Computed values

| Crystal | Space group | Case | Theory | Remark | Formation energy [eV] |
|---|---|---|---|---|---|
| Ta3Al5 | P4/mmm | neutral V_Ta center (site 1 of 3), supercell of 32 atoms, under aluminum-rich conditions | PBE | - | 1.4 |
| wurtzite aluminum nitride | P63mc | neutral V_N center, supercell of 36 atoms, under nitrogen-rich conditions | PBEsol | doubtful: it includes the strain energy of another functional's geometry | 6.1 |
| CuBiSCl2 | Cmcm | neutral Bi_S center, 30-atom supercell, referenced to the pure elements | MACE-MPA-0 (machine-learned potential) | doubtful: it includes the strain energy of another functional's geometry | 2.3 |
| ThRu2 | I41/amd | neutral Th_Ru center, (001) biaxial strain ε = +1%, 24-atom cell, Th-rich limit | PBEsol | - | 0.3 |
| Mg2CdZnO4 | P4mm | neutral Mg-on-Cd antisite, 32-atom cell, from the pure elements | PBEsol+D3(BJ) | doubtful: it includes the strain energy of another functional's geometry | -3.6 |
| delafossite copper scandium oxide | R-3m | neutral V_Cu center, 28-atom supercell, referenced to the pure elements | PBE | doubtful: it includes the strain energy of another functional's geometry | 1.1 |
| MgCdTe2 | R3m | neutral V_Te center (next to 3 Cd and 1 Mg), 28-atom supercell, referenced to the pure elements | PBE | - | 2.6 |
| GaAl2PAs2 | Cm | neutral P-on-Ga antisite, 36-atom cell, from the pure elements | MACE-MPA-0+D3(BJ) (machine-learned potential) | - | 1.7 |
| InBP2 | R3m | neutral P vacancy (4-fold site), 28-atom cell, from the pure elements | SevenNet-0 (machine-learned potential) | - | -1.4 |
| ScInO3 | R-3 | neutral V_In center, 40-atom supercell, referenced to the pure elements | LDA | doubtful: it includes the strain energy of another functional's geometry | 9.2 |
| InGaS3 | R32 | neutral S_i center, 30-atom supercell, referenced to the pure elements | optB88-vdW | doubtful: it includes the strain energy of another functional's geometry | 1.3 |
| niobium disulfide | - | neutral V_S center in a sheet, supercell of 36 atoms, under sulfur-rich conditions | SevenNet-l3i5 (machine-learned potential) | - | 2.0 |
| SnReS4 | P-6m2 | neutral V_S center (next to 3 Sn), 24-atom supercell, referenced to the pure elements | PET-OMat-S (machine-learned potential) | doubtful: it includes the strain energy of another functional's geometry | 0.8 |
| InGa4Al3Sb6As2 | Pm | neutral V_Sb center (site 6 of 6), 32-atom supercell, referenced to the pure elements | PBEsol | - | 2.7 |
| rhombohedral lanthanum gallate | - | neutral Ga_La center, 30-atom supercell, referenced to the pure elements | MACE-MPA-0 (machine-learned potential) | - | 5.9 |
| gallium arsenide | Cmc21 | neutral V_As center, (10-10) biaxial strain ε = +1%, 32-atom cell, As-rich limit | PBEsol | - | 3.1 |
| Ga2PAs | Cm | neutral V_As center (site 1 of 2), 32-atom supercell, referenced to the pure elements | r²SCAN | - | 3.9 |
| hafnium indium carbide MAX phase | P63/mmc | neutral V_In center, 32-atom supercell, referenced to the pure elements | r²SCAN | - | 3.1 |
| Ti2NbVO8 | P1 | neutral Vac_O center (next to 2 Nb and 1 Ti), 36-atom supercell, referenced to the pure elements | LDA | - | 5.7 |
| Cs2HgGeCl6 | Amm2 | neutral V_Cs center, 30-atom supercell, referenced to the pure elements | PBE+D3(BJ) | doubtful: it includes the strain energy of another functional's geometry | 4.5 |
| TiZrN2 | P4/mmm | neutral V_Ti center, 32-atom supercell, referenced to the pure elements | PET-OMAD-S (machine-learned potential) | - | 3.1 |
| silica | Pna21 | neutral Li_i center, supercell of 24 atoms, under silicon-rich conditions | PBEsol | doubtful: it includes the strain energy of another functional's geometry | 1.4 |
| C54-titanium disilicide | - | neutral N_i center, (010) biaxial strain ε = -3%, 36-atom cell, Si-rich limit | SevenNet-l3i5 (machine-learned potential) | - | 1.5 |
| Sn6S3SeTe2 | P-1 | neutral Se_S center (site 2 of 2), 24-atom supercell, referenced to the pure elements | PBEsol | - | 0.2 |